Relaxed structures from a DFT study of Hf on Al's site next to a vacancy of N in AlN (P63mc)

They can include metastable forms and reference structures, such as a clean host or a free molecule. Learned potentials proposed many of the starting structures, and made any amorphous part.

A periodic cell (Al149HfN149, charge +1, net moment 1 μB), relaxed in r2SCAN:
299
Lattice="15.5355 0 0 -7.7677 13.4541 0 0 0 14.9367" pbc="T T T"
Al -0.001 1.781 -0.001
Al 3.114 1.791 0
Al 6.218 1.799 0.001
Al 9.316 1.799 0.001
Al 12.42 1.791 0
Al -1.551 4.476 0
Al 1.55 4.476 0
Al 4.654 4.473 0.002
Al 7.767 4.482 0.002
Al 10.88 4.473 0.002
Al 6.194 7.136 0.008
Al 9.341 7.137 0.008
Al -3.096 7.166 0.001
Al -0.001 7.169 0
Al 3.095 7.166 0.001
Al -4.599 9.869 -0.001
Al -1.538 9.865 0.002
Al 1.537 9.865 0.002
Al 4.598 9.869 -0.001
Al -3.067 12.569 0.005
Al -0.001 12.562 0.002
Al 3.066 12.569 0.006
N -0.001 1.786 1.897
N 3.107 1.789 1.898
N 6.214 1.796 1.901
N 9.32 1.796 1.901
N 12.427 1.789 1.898
N -1.554 4.479 1.899
N 1.552 4.479 1.899
N 4.659 4.482 1.901
N 7.767 4.488 1.901
N 10.875 4.482 1.901
N -3.107 7.173 1.901
N -0.001 7.173 1.9
N 3.105 7.173 1.901
N 6.212 7.177 1.903
N 9.322 7.177 1.903
N -4.657 9.864 1.897
N -1.552 9.867 1.902
N 1.55 9.867 1.902
N 4.655 9.864 1.897
N 7.767 9.876 1.949
N -6.218 12.545 1.881
N 6.216 12.546 1.882
N -3.103 12.558 1.903
N -0.001 12.56 1.902
N 3.102 12.558 1.904
Al 1.555 0.9 2.486
Al 4.664 0.899 2.493
Al 7.767 0.899 2.492
Al 10.87 0.899 2.493
Al 13.979 0.9 2.486
Al -0.001 3.584 2.489
Al 3.105 3.585 2.491
Al 6.214 3.588 2.492
Al 9.32 3.588 2.492
Al 12.429 3.585 2.491
Al -1.552 6.274 2.49
Al 1.551 6.274 2.49
Al 4.654 6.272 2.496
Al 7.767 6.276 2.499
Al 10.88 6.273 2.496
Al -3.097 8.964 2.495
Al -0.001 8.965 2.493
Al 3.096 8.964 2.495
Al 6.185 8.955 2.517
Al 9.349 8.955 2.517
Al -4.65 11.657 2.493
Al -1.549 11.659 2.495
Al 1.548 11.659 2.495
Al 4.649 11.657 2.494
Al 7.767 11.697 2.532
N 1.553 0.89 4.385
N 4.66 0.897 4.391
N 7.767 0.898 4.391
N 10.874 0.897 4.391
N 13.981 0.89 4.386
N -0.001 3.583 4.388
N 3.106 3.586 4.389
N 6.214 3.589 4.391
N 9.32 3.589 4.391
N 12.428 3.586 4.389
N -1.554 6.276 4.389
N 1.553 6.276 4.389
N 4.661 6.279 4.394
N 7.767 6.283 4.397
N 10.873 6.279 4.394
N -3.109 8.969 4.393
N -0.001 8.967 4.391
N 3.108 8.969 4.393
N 6.212 8.97 4.403
N 9.322 8.97 4.403
N -4.664 11.659 4.392
N -1.554 11.659 4.392
N 1.553 11.659 4.392
N 4.662 11.659 4.392
N 7.767 11.665 4.408
Al -0.001 1.792 4.978
Al 3.107 1.794 4.979
Al 6.215 1.795 4.98
Al 9.319 1.795 4.98
Al 12.427 1.794 4.979
Al -1.554 4.483 4.979
Al 1.552 4.483 4.979
Al 4.66 4.483 4.981
Al 7.767 4.484 4.982
Al 10.875 4.483 4.981
Al -3.106 7.173 4.982
Al -0.001 7.173 4.98
Al 3.104 7.173 4.982
Al 6.212 7.173 4.993
Al 9.322 7.173 4.993
Al -4.657 9.867 4.992
Al -1.552 9.866 4.981
Al 1.551 9.866 4.981
Al 4.655 9.867 4.993
Al 7.767 9.865 4.994
Al -6.209 12.56 4.996
Al -3.105 12.559 4.981
Al -0.001 12.559 4.981
Al 3.103 12.559 4.981
Al 6.208 12.56 4.996
N -0.001 1.792 6.878
N 3.105 1.794 6.878
N 6.214 1.796 6.879
N 9.32 1.796 6.879
N 12.429 1.794 6.878
N -1.554 4.484 6.878
N 1.553 4.484 6.878
N 4.66 4.486 6.88
N 7.767 4.487 6.881
N 10.874 4.486 6.88
N -3.107 7.175 6.88
N -0.001 7.175 6.879
N 3.106 7.175 6.88
N 6.213 7.18 6.892
N 9.321 7.18 6.892
N -4.663 9.867 6.892
N -1.554 9.866 6.879
N 1.553 9.866 6.879
N 4.662 9.867 6.892
N 7.767 9.869 6.894
N -6.216 12.557 6.893
N -3.108 12.558 6.879
N -0.001 12.559 6.879
N 3.107 12.558 6.88
N 6.214 12.557 6.893
Al 1.554 0.902 7.471
Al 4.661 0.899 7.467
Al 7.767 0.899 7.467
Al 10.873 0.899 7.467
Al 13.98 0.902 7.471
Al -0.001 3.589 7.467
Al 3.106 3.589 7.467
Al 6.214 3.589 7.469
Al 9.321 3.589 7.469
Al 12.428 3.589 7.467
Al -1.553 6.277 7.468
Al 1.552 6.277 7.468
Al 4.657 6.278 7.47
Al 7.767 6.277 7.473
Al 10.877 6.278 7.47
Al -3.104 8.968 7.47
Al -0.001 8.968 7.468
Al 3.102 8.968 7.47
Al 6.215 8.972 7.485
Al 9.319 8.972 7.485
Al -4.656 11.663 7.474
Al -1.552 11.661 7.467
Al 1.551 11.661 7.467
Al 4.655 11.663 7.474
Al 7.767 11.661 7.483
N 1.553 0.902 9.371
N 4.661 0.9 9.366
N 7.767 0.899 9.367
N 10.873 0.9 9.366
N 13.981 0.901 9.371
N -0.001 3.589 9.367
N 3.106 3.589 9.367
N 6.214 3.59 9.368
N 9.32 3.59 9.368
N 12.428 3.589 9.367
N -1.554 6.278 9.368
N 1.552 6.278 9.368
N 4.658 6.28 9.37
N 7.767 6.279 9.371
N 10.876 6.28 9.37
N -3.105 8.969 9.368
N -0.001 8.968 9.367
N 3.104 8.969 9.368
N 6.22 8.978 9.399
N 9.314 8.978 9.399
N -4.658 11.665 9.373
N -1.553 11.661 9.365
N 1.551 11.661 9.366
N 4.657 11.665 9.373
N 7.767 11.662 9.397
Al -0.001 1.799 9.956
Al 3.111 1.799 9.955
Al 6.215 1.797 9.956
Al 9.319 1.797 9.956
Al 12.423 1.798 9.955
Al -1.554 4.485 9.956
Al 1.553 4.485 9.956
Al 4.66 4.484 9.956
Al 7.767 4.483 9.958
Al 10.874 4.484 9.956
Al -3.105 7.174 9.957
Al -0.001 7.175 9.956
Al 3.103 7.174 9.957
Al 6.212 7.168 9.955
Al 9.322 7.168 9.955
Al -4.648 9.871 9.953
Al -1.55 9.868 9.955
Al 1.549 9.868 9.955
Al 4.647 9.871 9.953
Al 7.767 9.875 9.986
Al -6.205 12.567 9.951
Al -3.099 12.563 9.954
Al -0.001 12.56 9.954
Al 3.098 12.563 9.954
Al 6.204 12.567 9.951
N -0.001 1.793 11.858
N 3.112 1.797 11.856
N 6.216 1.798 11.856
N 9.318 1.798 11.856
N 12.422 1.797 11.856
N -1.554 4.482 11.857
N 1.553 4.482 11.857
N 4.66 4.483 11.856
N 7.767 4.487 11.859
N 10.874 4.483 11.856
N -3.106 7.174 11.858
N -0.001 7.174 11.857
N 3.105 7.174 11.858
N 6.212 7.169 11.855
N 9.323 7.169 11.855
N -4.643 9.873 11.851
N -1.549 9.869 11.855
N 1.548 9.869 11.855
N 4.642 9.873 11.851
N -6.201 12.571 11.862
N -3.098 12.563 11.852
N -0.001 12.562 11.853
N 3.097 12.563 11.852
N 6.2 12.57 11.863
N 7.767 9.885 11.964
Al 1.561 0.915 12.44
Al 4.667 0.901 12.444
Al 7.767 0.9 12.445
Al 10.867 0.901 12.444
Al 13.974 0.915 12.441
Al -0.001 3.589 12.446
Al 3.107 3.589 12.445
Al 6.214 3.589 12.446
Al 9.32 3.589 12.446
Al 12.427 3.589 12.445
Al -1.551 6.275 12.446
Al 1.55 6.275 12.446
Al 4.652 6.271 12.446
Al 7.767 6.276 12.446
Al 10.882 6.271 12.446
Al -3.09 8.966 12.445
Al -0.001 8.967 12.445
Al 3.089 8.966 12.445
Al 6.165 8.952 12.418
Al 9.369 8.952 12.418
Al -4.637 11.662 12.44
Al -1.547 11.662 12.444
Al 1.546 11.662 12.444
Al 4.636 11.662 12.44
Al 7.768 11.725 12.416
N 1.555 0.882 14.341
N 4.667 0.901 14.346
N 7.767 0.9 14.347
N 10.867 0.901 14.346
N 13.979 0.882 14.341
N -0.001 3.572 14.347
N 3.102 3.578 14.346
N 6.214 3.591 14.347
N 9.32 3.591 14.347
N 12.432 3.578 14.346
N -1.55 6.268 14.347
N 1.548 6.268 14.347
N 4.647 6.262 14.347
N 7.767 6.283 14.35
N 10.887 6.262 14.347
N 6.118 8.92 14.315
N 9.416 8.92 14.316
N -3.078 8.958 14.345
N -0.001 8.961 14.345
N 3.077 8.958 14.345
N -4.59 11.657 14.337
N -1.538 11.658 14.346
N 1.537 11.658 14.346
N 4.588 11.657 14.337
Hf 7.767 10.022 14.851
Al -6.144 12.546 14.905
Al 6.143 12.546 14.906

A periodic cell (Al149HfN149, net moment 2 μB), relaxed in r2SCAN:
299
Lattice="15.5355 0 0 -7.7677 13.4541 0 0 0 14.9367" pbc="T T T"
Al -0.003 1.793 -0.001
Al 3.101 1.794 0.002
Al 6.193 1.809 0.008
Al 9.285 1.839 -0.001
Al 12.438 1.823 0
Al -1.548 4.498 0.002
Al 1.549 4.481 0.002
Al 4.655 4.482 0.003
Al 7.758 4.497 0.003
Al 10.874 4.496 -0.001
Al -3.101 7.184 0.001
Al 0.009 7.185 0.003
Al 3.109 7.151 0.008
Al 6.219 7.162 0.003
Al 9.324 7.178 0
Al 4.68 9.814 -0.001
Al -4.651 9.869 0.001
Al -1.537 9.877 0.005
Al 1.584 9.889 0.01
Al 7.776 9.862 -0.001
Al -6.201 12.557 0.002
Al -3.095 12.562 0.003
Al 0.034 12.574 0.01
Al 6.243 12.552 0
N -0.006 1.791 1.9
N 3.101 1.793 1.902
N 6.203 1.802 1.907
N 9.314 1.8 1.901
N 12.424 1.796 1.898
N -1.556 4.485 1.901
N 1.549 4.481 1.902
N 4.656 4.483 1.903
N 7.763 4.487 1.904
N 10.872 4.487 1.9
N -3.107 7.177 1.901
N -0.003 7.17 1.902
N 3.108 7.163 1.907
N 6.213 7.171 1.904
N 9.321 7.176 1.901
N 1.55 9.831 1.933
N -4.661 9.867 1.901
N -1.554 9.867 1.906
N 4.661 9.858 1.901
N 7.768 9.865 1.9
N -6.216 12.557 1.901
N -3.115 12.558 1.902
N -0.034 12.573 1.933
N 6.213 12.553 1.898
N 3.104 12.557 1.953
Al 1.549 0.896 2.491
Al 4.655 0.897 2.494
Al 7.755 0.907 2.501
Al 10.869 0.909 2.501
Al 13.976 0.895 2.489
Al -0.004 3.586 2.491
Al 3.103 3.586 2.492
Al 6.209 3.592 2.495
Al 9.317 3.594 2.493
Al 12.426 3.591 2.491
Al -1.556 6.277 2.491
Al 1.55 6.275 2.494
Al 4.66 6.273 2.495
Al 7.768 6.28 2.493
Al 10.874 6.281 2.49
Al -3.108 8.97 2.491
Al -0.008 8.958 2.502
Al 3.108 8.955 2.501
Al 6.217 8.964 2.493
Al 9.322 8.969 2.49
Al 1.526 11.645 2.467
Al -4.664 11.66 2.491
Al -1.568 11.661 2.502
Al 4.668 11.65 2.501
Al 7.769 11.658 2.491
N 1.549 0.896 4.39
N 4.656 0.897 4.393
N 7.764 0.903 4.4
N 10.871 0.902 4.396
N 13.977 0.895 4.39
N -0.003 3.586 4.39
N 3.104 3.587 4.392
N 6.211 3.59 4.394
N 9.319 3.59 4.392
N 12.426 3.587 4.39
N -1.557 6.277 4.391
N 1.55 6.276 4.393
N 4.66 6.276 4.394
N 7.767 6.279 4.392
N 10.873 6.279 4.39
N -3.111 8.968 4.391
N -0.008 8.964 4.4
N 3.11 8.965 4.4
N 6.214 8.968 4.392
N 9.32 8.969 4.39
N -4.665 11.66 4.391
N -1.564 11.657 4.4
N 1.543 11.655 4.386
N 4.662 11.656 4.396
N 7.765 11.66 4.39
Al -0.003 1.793 4.979
Al 3.103 1.793 4.981
Al 6.209 1.796 4.983
Al 9.317 1.797 4.985
Al 12.425 1.794 4.983
Al -1.556 4.484 4.98
Al 1.55 4.483 4.981
Al 4.657 4.484 4.983
Al 7.765 4.486 4.981
Al 10.873 4.486 4.979
Al -3.109 7.175 4.98
Al -0.003 7.172 4.984
Al 3.105 7.171 4.983
Al 6.213 7.174 4.981
Al 9.321 7.176 4.98
Al -4.662 9.866 4.98
Al -1.559 9.864 4.984
Al 1.549 9.865 4.975
Al 4.661 9.863 4.985
Al 7.768 9.865 4.979
Al -6.217 12.557 4.98
Al -3.113 12.558 4.984
Al -0.004 12.556 4.975
Al 3.098 12.553 4.967
Al 6.212 12.556 4.983
N -0.002 1.794 6.878
N 3.104 1.794 6.88
N 6.209 1.795 6.881
N 9.32 1.796 6.884
N 12.427 1.795 6.883
N -1.555 4.485 6.879
N 1.551 4.483 6.88
N 4.658 4.484 6.882
N 7.765 4.486 6.88
N 10.874 4.487 6.879
N -3.108 7.176 6.88
N -0.001 7.173 6.882
N 3.105 7.172 6.881
N 6.213 7.174 6.88
N 9.321 7.176 6.88
N -4.662 9.867 6.88
N -1.557 9.865 6.882
N 1.552 9.866 6.879
N 4.661 9.866 6.884
N 7.768 9.866 6.879
N -6.215 12.557 6.879
N -3.111 12.558 6.882
N -0.002 12.557 6.879
N 3.106 12.557 6.875
N 6.213 12.557 6.883
Al 1.552 0.897 7.469
Al 4.657 0.897 7.47
Al 7.763 0.897 7.464
Al 10.873 0.895 7.468
Al 13.982 0.898 7.467
Al -0.002 3.588 7.469
Al 3.105 3.587 7.47
Al 6.212 3.588 7.47
Al 9.32 3.591 7.467
Al 12.427 3.591 7.467
Al -1.555 6.279 7.47
Al 1.552 6.277 7.47
Al 4.659 6.278 7.47
Al 7.767 6.279 7.469
Al 10.874 6.28 7.469
Al -3.109 8.969 7.471
Al -0.002 8.969 7.465
Al 3.104 8.967 7.464
Al 6.216 8.968 7.467
Al 9.321 8.97 7.469
Al -4.662 11.66 7.47
Al -1.556 11.66 7.465
Al 1.553 11.661 7.465
Al 4.657 11.661 7.468
Al 7.769 11.659 7.467
N 1.553 0.897 9.369
N 4.658 0.897 9.369
N 7.763 0.898 9.362
N 10.874 0.899 9.374
N 13.983 0.899 9.365
N -0.001 3.588 9.369
N 3.105 3.587 9.369
N 6.212 3.589 9.368
N 9.32 3.594 9.365
N 12.428 3.593 9.366
N -1.554 6.281 9.37
N 1.552 6.278 9.369
N 4.66 6.278 9.368
N 7.768 6.28 9.367
N 10.875 6.281 9.369
N -3.107 8.97 9.37
N -0.002 8.97 9.364
N 3.105 8.966 9.362
N 6.218 8.967 9.365
N 9.323 8.97 9.369
N -4.66 11.66 9.37
N -1.555 11.659 9.364
N 1.559 11.664 9.371
N 4.661 11.66 9.374
N 7.771 11.659 9.366
Al 9.312 1.8 9.946
Al 12.433 1.801 9.949
Al 1.553 9.864 9.947
Al 4.661 9.856 9.946
Al -0.003 12.559 9.947
Al 6.221 12.559 9.949
Al 0.001 1.795 9.958
Al 3.106 1.794 9.959
Al 6.212 1.795 9.958
Al -1.553 4.488 9.958
Al 1.552 4.485 9.959
Al 4.659 4.484 9.958
Al 7.765 4.487 9.957
Al 10.874 4.488 9.957
Al -3.107 7.178 9.959
Al 0 7.178 9.958
Al 3.106 7.174 9.958
Al 6.214 7.173 9.957
Al 9.321 7.176 9.958
Al -4.66 9.867 9.959
Al -1.553 9.868 9.957
Al 7.769 9.865 9.957
Al -6.212 12.557 9.958
Al -3.106 12.558 9.958
Al 3.11 12.56 9.963
N 9.306 1.808 11.842
N 12.439 1.809 11.846
N 4.664 9.847 11.841
N 1.551 9.86 11.842
N -0.007 12.559 11.842
N 6.232 12.56 11.846
N 0.001 1.795 11.858
N 3.106 1.794 11.859
N 6.212 1.795 11.856
N -1.55 4.492 11.857
N 1.552 4.485 11.859
N 4.657 4.484 11.857
N 7.762 4.489 11.855
N 10.874 4.489 11.858
N -3.105 7.179 11.86
N 0.002 7.179 11.859
N 3.106 7.174 11.856
N 6.214 7.17 11.855
N 9.322 7.177 11.858
N -4.657 9.868 11.859
N -1.551 9.869 11.858
N 7.77 9.865 11.858
N -6.207 12.558 11.857
N -3.104 12.559 11.859
N 3.135 12.574 11.889
Al 1.554 0.897 12.447
Al 4.661 0.899 12.448
Al 10.869 0.946 12.407
Al 13.982 0.898 12.441
Al 0 3.59 12.447
Al 3.105 3.588 12.448
Al 6.211 3.589 12.448
Al 9.315 3.599 12.445
Al 12.432 3.6 12.446
Al -1.55 6.285 12.448
Al 1.554 6.279 12.448
Al 4.659 6.277 12.448
Al 7.768 6.28 12.447
Al 10.877 6.284 12.448
Al -3.102 8.973 12.45
Al 0.003 8.973 12.448
Al 6.22 8.96 12.445
Al 9.326 8.97 12.448
Al 4.699 11.632 12.407
Al -4.655 11.661 12.448
Al -1.55 11.663 12.448
Al 1.542 11.654 12.447
Al 7.78 11.659 12.446
Al 7.766 0.897 12.452
Al 3.105 8.969 12.452
N 1.55 0.896 14.348
N 4.653 0.9 14.349
N 7.739 0.937 14.349
N 13.974 0.893 14.344
N 10.857 1.022 14.302
N -0.004 3.586 14.348
N 3.102 3.586 14.349
N 6.207 3.597 14.349
N 9.31 3.62 14.345
N 12.436 3.61 14.346
N -1.546 6.291 14.348
N 1.551 6.272 14.349
N 4.664 6.269 14.349
N 7.772 6.282 14.347
N 10.88 6.288 14.348
N 3.126 8.926 14.349
N 6.236 8.945 14.345
N 0.019 8.985 14.349
N 9.332 8.971 14.348
N 4.76 11.584 14.302
N -4.647 11.662 14.348
N -1.531 11.67 14.349
N 7.79 11.657 14.346
N -3.094 8.978 14.35
Hf 2.936 12.459 14.783

A periodic cell (Al149HfN149, charge -1, net moment 1 μB), relaxed in r2SCAN:
299
Lattice="15.5355 0 0 -7.7677 13.4541 0 0 0 14.9367" pbc="T T T"
Al -0.01 1.793 0.002
Al 3.101 1.794 0.002
Al -1.56 4.482 0.003
Al 1.55 4.485 0.004
Al 4.658 4.486 0.001
Al -3.107 7.177 0.001
Al -0.001 7.177 0.005
Al 3.105 7.179 0.005
Al 6.211 7.181 0.002
Al 9.32 7.178 0.001
Al -4.663 9.867 0.003
Al -1.555 9.866 0.002
Al 1.553 9.874 0.005
Al 4.656 9.877 0.003
Al 7.764 9.87 0.005
Al -6.219 12.558 0.005
Al -3.11 12.557 0.001
N -0.01 1.794 1.902
N 3.094 1.795 1.901
N 6.187 1.797 1.883
N 9.259 1.829 1.877
N 12.438 1.799 1.852
N -1.56 4.484 1.901
N 1.55 4.486 1.903
N 4.656 4.488 1.901
N 7.752 4.506 1.884
N 10.888 4.499 1.875
N -3.105 7.18 1.899
N 0 7.177 1.903
N 3.105 7.179 1.904
N 6.207 7.186 1.901
N 9.32 7.181 1.901
N -4.664 9.868 1.902
N -1.557 9.862 1.899
N 1.552 9.874 1.903
N 4.655 9.877 1.904
N 7.763 9.871 1.904
N -0.006 12.538 1.876
N -6.221 12.558 1.904
N -3.112 12.556 1.901
N 3.108 12.558 1.861
N 6.207 12.561 1.897
Al 7.731 0.873 2.443
Al 9.325 3.63 2.445
Al 1.539 0.899 2.493
Al 4.646 0.897 2.489
Al 10.863 0.917 2.507
Al 13.958 0.904 2.493
Al -0.009 3.588 2.493
Al 3.102 3.588 2.491
Al 6.214 3.588 2.481
Al 12.418 3.568 2.504
Al -1.555 6.275 2.493
Al 1.552 6.28 2.493
Al 4.658 6.283 2.491
Al 7.761 6.291 2.49
Al 10.879 6.283 2.489
Al -3.108 8.97 2.492
Al 0.003 8.974 2.493
Al 3.103 8.978 2.494
Al 6.204 8.981 2.494
Al 9.316 8.974 2.492
Al -4.668 11.662 2.492
Al -1.556 11.654 2.489
Al 1.567 11.682 2.506
Al 4.641 11.68 2.497
Al 7.754 11.668 2.494
N 7.659 0.811 4.335
N 9.34 3.724 4.338
N 1.534 0.9 4.392
N 4.634 0.894 4.388
N 13.946 0.907 4.393
N 0.005 3.59 4.393
N 3.108 3.587 4.391
N 6.22 3.584 4.384
N 12.452 3.612 4.4
N -1.548 6.285 4.393
N 1.557 6.277 4.393
N 4.661 6.277 4.391
N 7.756 6.303 4.388
N 10.887 6.31 4.388
N -3.112 8.972 4.391
N -0.002 8.962 4.393
N 3.108 8.964 4.395
N 6.202 8.984 4.393
N 9.313 8.979 4.392
N -1.575 11.634 4.389
N 1.546 11.63 4.402
N -4.673 11.662 4.392
N 4.633 11.685 4.398
N 7.751 11.67 4.395
Hf 9.511 1.681 4.788
Al -0.03 1.795 4.983
Al 3.089 1.793 4.98
Al 6.192 1.784 4.975
Al 12.328 1.758 5.021
Al -1.545 4.488 4.989
Al 1.555 4.483 4.982
Al 4.664 4.482 4.977
Al 7.765 4.508 4.975
Al 10.911 4.518 4.978
Al -3.099 7.184 4.982
Al 0.003 7.174 4.983
Al 3.109 7.175 4.983
Al 6.206 7.191 4.98
Al 9.321 7.183 4.977
Al -4.665 9.869 4.98
Al -1.557 9.854 4.983
Al 1.555 9.857 4.99
Al 4.645 9.89 4.985
Al 7.757 9.876 4.98
Al -0.011 12.509 4.98
Al -6.228 12.561 4.98
Al -3.114 12.553 4.977
Al 6.186 12.573 4.988
Al 3.088 12.655 5.041
N 0.014 1.794 6.883
N 3.108 1.793 6.88
N 6.209 1.788 6.873
N -1.538 4.5 6.889
N 1.559 4.484 6.883
N 4.666 4.481 6.878
N 7.77 4.491 6.874
N 10.883 4.492 6.883
N -3.103 7.179 6.884
N 0.004 7.172 6.883
N 3.11 7.17 6.883
N 6.215 7.173 6.881
N 9.323 7.178 6.879
N 1.547 9.843 6.89
N -4.661 9.866 6.881
N -1.555 9.86 6.884
N 4.669 9.85 6.885
N 7.768 9.866 6.882
N -0.003 12.544 6.885
N -6.214 12.556 6.881
N -3.109 12.554 6.879
N 6.215 12.555 6.892
N 9.305 1.803 6.952
N 12.498 1.828 6.952
N 3.113 12.469 6.966
Al 10.898 0.878 7.35
Al 1.557 0.896 7.47
Al 4.66 0.894 7.467
Al 7.766 0.891 7.474
Al 14.002 0.899 7.491
Al 0.003 3.586 7.471
Al 3.111 3.586 7.468
Al 6.222 3.582 7.462
Al 9.325 3.591 7.473
Al 12.445 3.599 7.485
Al -1.549 6.283 7.474
Al 1.556 6.276 7.471
Al 4.664 6.275 7.468
Al 7.77 6.279 7.467
Al 10.877 6.281 7.47
Al -3.109 8.97 7.472
Al -0.002 8.961 7.475
Al 3.109 8.967 7.473
Al 6.217 8.964 7.471
Al 9.321 8.97 7.469
Al 1.55 11.635 7.491
Al 4.672 11.637 7.496
Al -4.662 11.66 7.468
Al -1.556 11.656 7.471
Al 7.767 11.66 7.47
N 10.888 0.888 9.339
N 1.559 0.895 9.371
N 4.66 0.895 9.368
N 7.759 0.889 9.374
N 14.003 0.888 9.389
N 0.005 3.588 9.373
N 3.11 3.587 9.369
N 6.216 3.586 9.365
N 9.323 3.598 9.373
N 12.432 3.603 9.385
N -1.551 6.282 9.374
N 1.555 6.277 9.373
N 4.662 6.276 9.37
N 7.768 6.279 9.368
N 10.876 6.285 9.37
N -3.109 8.97 9.372
N -0.003 8.964 9.375
N 3.109 8.964 9.374
N 6.218 8.964 9.372
N 9.322 8.969 9.37
N 1.54 11.647 9.389
N 4.68 11.644 9.393
N -4.661 11.659 9.369
N -1.56 11.655 9.371
N 7.776 11.655 9.372
Al 9.338 1.783 9.916
Al 12.426 1.787 9.927
Al 3.111 12.561 9.927
Al 0.007 1.794 9.964
Al 3.109 1.793 9.958
Al 6.216 1.792 9.956
Al -1.549 4.487 9.962
Al 1.556 4.484 9.96
Al 4.664 4.482 9.956
Al 7.77 4.483 9.956
Al 10.876 4.489 9.958
Al -3.106 7.176 9.96
Al 0.001 7.174 9.964
Al 3.109 7.173 9.961
Al 6.216 7.173 9.959
Al 9.321 7.176 9.957
Al -4.662 9.866 9.959
Al -1.554 9.864 9.96
Al 1.553 9.859 9.964
Al 4.664 9.859 9.967
Al 7.769 9.865 9.96
Al -6.213 12.557 9.96
Al -3.109 12.556 9.957
Al -0.004 12.553 9.96
Al 6.223 12.552 9.966
N 9.319 1.795 11.834
N 12.43 1.795 11.841
N 3.107 12.555 11.841
N 0.006 1.797 11.861
N 3.106 1.794 11.859
N 6.209 1.795 11.856
N -1.547 4.488 11.859
N 1.555 4.485 11.861
N 4.659 4.485 11.857
N 7.764 4.488 11.856
N 10.874 4.491 11.856
N -3.106 7.177 11.859
N 0.001 7.175 11.863
N 3.107 7.173 11.861
N 6.213 7.176 11.859
N 9.32 7.178 11.857
N -4.662 9.867 11.86
N -1.555 9.864 11.86
N 1.553 9.858 11.861
N 4.66 9.859 11.864
N 7.767 9.866 11.861
N -6.214 12.557 11.861
N -3.111 12.556 11.857
N -0.006 12.554 11.858
N 6.22 12.554 11.861
Al 4.658 0.896 12.445
Al 7.77 0.898 12.432
Al 10.873 0.898 12.422
Al 13.98 0.898 12.434
Al 3.107 3.588 12.449
Al 6.213 3.588 12.443
Al 9.322 3.585 12.431
Al 12.43 3.586 12.43
Al 4.66 6.278 12.449
Al 7.767 6.28 12.446
Al 10.874 6.281 12.445
Al -3.108 8.97 12.449
Al -1.556 11.659 12.446
Al 1.556 11.66 12.432
Al 4.659 11.661 12.435
Al 1.552 0.897 12.451
Al 0.001 3.589 12.451
Al -1.553 6.278 12.451
Al 1.554 6.278 12.452
Al 0 8.969 12.452
Al 3.107 8.968 12.453
Al 6.213 8.97 12.452
Al 9.32 8.97 12.45
Al -4.663 11.661 12.45
Al 7.767 11.66 12.452
N 1.549 0.897 14.35
N 4.652 0.896 14.343
N 7.758 0.894 14.333
N 10.863 0.904 14.324
N 13.982 0.895 14.33
N -0.001 3.589 14.35
N 3.105 3.589 14.349
N 6.209 3.591 14.341
N 9.319 3.597 14.332
N 12.429 3.592 14.325
N -1.554 6.28 14.35
N 4.659 6.28 14.349
N 7.765 6.286 14.344
N 10.874 6.287 14.342
N -3.11 8.971 14.348
N 9.318 8.972 14.35
N -4.665 11.661 14.35
N -1.561 11.657 14.343
N 1.552 11.658 14.328
N 4.661 11.662 14.332
N 1.553 6.279 14.351
N -0.001 8.97 14.351
N 3.106 8.97 14.351
N 6.211 8.973 14.351
N 7.766 11.661 14.351
Al 6.207 1.795 14.924
Al 9.31 1.8 14.921
Al 12.425 1.795 14.912
Al 7.763 4.49 14.925
Al 10.882 4.488 14.919
Al 0.001 12.55 14.919
Al 3.105 12.563 14.918
Al 6.207 12.561 14.934
